DFT results

Bis(ethylcyclopentadienyl)ruthenium adsorbed on a full inhibitor layer of bis(dimethylamino)dimethylsilane (bound by SiMe2(NMe2)2 + H* → SiC4H12N* + C2H7N; 1.7 per nm²) on amorphous HfO2 film surface with an areal OH density of 6.7/nm² (1.19 nm² cell) was studied in transition-state theory on HSE06-D3(BJ)//r2SCAN+rVV10 (remark: not checked against measurements; one patch of a glass that a learned potential made; with estimated vibrations), where its Arrhenius desorption activation energy of the intact molecule at 250 °C equals 0.79 eV, its decadic logarithm of the molecular desorption rate constant in s⁻¹ at 150 °C equals 8.9, its decadic logarithm of the molecular desorption rate constant in s⁻¹ at 250 °C equals 10.7 and its decadic logarithm of the molecular desorption rate constant in s⁻¹ at 350 °C equals 11.9.
Within transition-state theory on ωB97M-V//r2SCAN+rVV10, MoOF4 adsorbed on β-Si3N4(0001) with 6.0 OH/nm² and 6.0 NH/nm² (1.50 nm² cell) (remark: not checked against measurements; includes a surface proton's move; the slab has a lower form) is found to have an Arrhenius desorption activation energy of the intact molecule at 250 °C of 1.07 eV, a decadic logarithm of the molecular desorption rate constant in s⁻¹ at 150 °C of 4.4, a decadic logarithm of the molecular desorption rate constant in s⁻¹ at 250 °C of 6.8, a decadic logarithm of the molecular desorption rate constant in s⁻¹ at 350 °C of 8.5 and a decadic logarithm of the molecular desorption rate constant in s⁻¹ at 450 °C of 9.6.
Within transition-state theory on optB88-vdW//r2SCAN+rVV10, (1-ethyl-1,4-cyclohexadiene)(ethylbenzene)ruthenium adsorbed on amorphous Al2O3 film surface with an areal OH density of 7.2/nm² (1.11 nm² cell) (remark: not checked against measurements; one patch of a glass that a learned potential made; the slab has a lower form) is found to have an Arrhenius desorption activation energy of the intact molecule at 250 °C of 1.31 eV, a decadic logarithm of the molecular desorption rate constant in s⁻¹ at 150 °C of 3.0, a decadic logarithm of the molecular desorption rate constant in s⁻¹ at 250 °C of 6.0, a decadic logarithm of the molecular desorption rate constant in s⁻¹ at 350 °C of 8.0 and a decadic logarithm of the molecular desorption rate constant in s⁻¹ at 450 °C of 9.4.
Within transition-state theory on optB88-vdW//r2SCAN+rVV10, tricarbonyl(2,3-dimethylbutadiene)ruthenium adsorbed on Mo(110), with half a layer of O in threefold hollows (2×1) (1.12 nm² cell) (remark: not checked against measurements; includes a rearrangement of the surface) is found to have an Arrhenius desorption activation energy of the intact molecule at 250 °C of 1.92 eV, a decadic logarithm of the molecular desorption rate constant in s⁻¹ at 150 °C of -1.7, a decadic logarithm of the molecular desorption rate constant in s⁻¹ at 250 °C of 2.7, a decadic logarithm of the molecular desorption rate constant in s⁻¹ at 350 °C of 5.7 and a decadic logarithm of the molecular desorption rate constant in s⁻¹ at 450 °C of 7.8.
Within transition-state theory on rev-vdW-DF2//r2SCAN+rVV10, bis(cyclopentadienyl)cobalt adsorbed on a full inhibitor layer of acetic acid (bound by AcOH + OH* → C2H3O2* + H2O; 0.7 per nm²) on amorphous SiO2 with a methylated surface, used as a model of SiOCH, having 2.8 Si-CH3 and 1.4 OH per square nanometer (1.45 nm² cell) (remark: not checked against measurements; one patch of a glass that a learned potential made; the slab may have a lower form; with estimated vibrations) is found to have an Arrhenius desorption activation energy of the intact molecule at 250 °C of 0.43 eV, a decadic logarithm of the molecular desorption rate constant in s⁻¹ at 150 °C of 11.0, a decadic logarithm of the molecular desorption rate constant in s⁻¹ at 250 °C of 12.0 and a decadic logarithm of the molecular desorption rate constant in s⁻¹ at 350 °C of 12.7.
Bis(ethylcyclopentadienyl)ruthenium adsorbed on a full inhibitor layer of 3-hexyne (bound by hexyne → C6H9* + ½ H2; 2.7 per nm²), less one molecule per cell, on pristine Cu(111) (1.48 nm² cell) was studied in transition-state theory on r2SCAN+rVV10 (remark: not checked against measurements; with estimated vibrations), where its Arrhenius desorption activation energy of the intact molecule at 250 °C equals 0.93 eV, its log10 of the prefactor of molecular desorption in s⁻¹ at 250 °C equals 18.2, its decadic logarithm of the molecular desorption rate constant in s⁻¹ at 150 °C equals 7.2, its decadic logarithm of the molecular desorption rate constant in s⁻¹ at 250 °C equals 9.3 and its decadic logarithm of the molecular desorption rate constant in s⁻¹ at 350 °C equals 10.7.
Within transition-state theory on rev-vdW-DF2//r2SCAN+rVV10, WF6 adsorbed on TiN (100), bare (1.16 nm² cell) (remark: not checked against measurements) is found to have an Arrhenius desorption activation energy of the intact molecule at 250 °C of 2.84 eV, a decadic logarithm of the molecular desorption rate constant in s⁻¹ at 150 °C of -15.9, a decadic logarithm of the molecular desorption rate constant in s⁻¹ at 250 °C of -9.4, a decadic logarithm of the molecular desorption rate constant in s⁻¹ at 350 °C of -5.0 and a decadic logarithm of the molecular desorption rate constant in s⁻¹ at 450 °C of -1.8.
Within transition-state theory on r2SCAN+rVV10, tetrakis(dimethylamido)hafnium adsorbed on a full inhibitor layer of trichloro(propyl)silane (bound by Si(nPr)Cl3 → SiC3H7* + 3 Cl*; 1.3 per nm²) on pristine W(110) (1.48 nm² cell) (remark: not checked against measurements; the inhibitors move aside, over an unknown barrier; with estimated vibrations) is found to have an Arrhenius desorption activation energy of the intact molecule at 250 °C of 1.64 eV, a log10 of the prefactor of molecular desorption in s⁻¹ at 250 °C of 23.7, a decadic logarithm of the molecular desorption rate constant in s⁻¹ at 150 °C of 4.1, a decadic logarithm of the molecular desorption rate constant in s⁻¹ at 250 °C of 7.9 and a decadic logarithm of the molecular desorption rate constant in s⁻¹ at 350 °C of 10.4.
Within transition-state theory on r2SCAN+rVV10, MoCl5 adsorbed on a full inhibitor layer of butylphosphonic acid (bound by BuPO3H2 + H* → PC4H10O3* + H2; 5.1 per nm²), less one molecule per cell, on Si(100)-(2×1), with one H on each dimer atom (1.18 nm² cell) (remark: not checked against measurements; with estimated vibrations) is found to have an Arrhenius desorption activation energy of the intact molecule at 400 °C of 0.53 eV, a log10 of the prefactor of molecular desorption in s⁻¹ at 400 °C of 16.5, a decadic logarithm of the molecular desorption rate constant in s⁻¹ at 250 °C of 11.4 and a decadic logarithm of the molecular desorption rate constant in s⁻¹ at 400 °C of 12.5.
Within transition-state theory on HSE06-D3(BJ)//r2SCAN+rVV10, MoO2Cl2 adsorbed on a full inhibitor layer of butylphosphonic acid (bound by BuPO3H2 + OH* → PC4H10O3* + H2O; 3.4 per nm²) on amorphous TiO2 with 4.1 OH per nm² (1.46 nm² cell) (remark: not checked against measurements; one patch of a glass that a learned potential made; with estimated vibrations) is found to have an Arrhenius desorption activation energy of the intact molecule at 400 °C of 0.69 eV, a decadic logarithm of the molecular desorption rate constant in s⁻¹ at 250 °C of 11.2 and a decadic logarithm of the molecular desorption rate constant in s⁻¹ at 400 °C of 12.7.
Bis(ethylcyclopentadienyl)ruthenium adsorbed on a full inhibitor layer of HCOOH (bound by HCOOH → CHO2* + ½ H2; 7.6 per nm²) on pristine Ru(0001) (1.57 nm² cell) was studied in transition-state theory on rev-vdW-DF2//r2SCAN+rVV10 (remark: not checked against measurements; with estimated vibrations), where its Arrhenius desorption activation energy of the intact molecule at 250 °C equals 0.65 eV, its decadic logarithm of the molecular desorption rate constant in s⁻¹ at 150 °C equals 10.5, its decadic logarithm of the molecular desorption rate constant in s⁻¹ at 250 °C equals 12.0 and its decadic logarithm of the molecular desorption rate constant in s⁻¹ at 350 °C equals 13.0.
Within transition-state theory on r2SCAN+rVV10, H2O adsorbed on a full inhibitor layer of bis(dimethylamino)dimethylsilane (bound by SiMe2(NMe2)2 + H* → SiC4H12N* + C2H7N; 3.1 per nm²) on amorphous Ta2O5 with 4.7 OH per nm² (1.27 nm² cell) (remark: this method missed its lab check on layers' densities and losses; one patch of a glass that a learned potential made; the slab has a lower form) is found to have an Arrhenius desorption activation energy of the intact molecule at 250 °C of 0.64 eV, a log10 of the prefactor of molecular desorption in s⁻¹ at 250 °C of 16.2, a decadic logarithm of the molecular desorption rate constant in s⁻¹ at 150 °C of 8.5, a decadic logarithm of the molecular desorption rate constant in s⁻¹ at 250 °C of 10.0, a decadic logarithm of the molecular desorption rate constant in s⁻¹ at 350 °C of 11.0 and a decadic logarithm of the molecular desorption rate constant in s⁻¹ at 450 °C of 11.6.
Isopropoxodimethylaluminium adsorbed on Cu2O(100) slab with 5.6 bridge-bonded OH per nm² (native Cu oxide model) (1.43 nm² cell) was studied in transition-state theory on rev-vdW-DF2//r2SCAN+rVV10 (remark: not checked against measurements; includes a rearrangement of the surface), where its Arrhenius desorption activation energy of the intact molecule at 250 °C equals 1.39 eV, its decadic logarithm of the molecular desorption rate constant in s⁻¹ at 150 °C equals 3.4, its decadic logarithm of the molecular desorption rate constant in s⁻¹ at 250 °C equals 6.6, its decadic logarithm of the molecular desorption rate constant in s⁻¹ at 350 °C equals 8.7 and its decadic logarithm of the molecular desorption rate constant in s⁻¹ at 450 °C equals 10.2.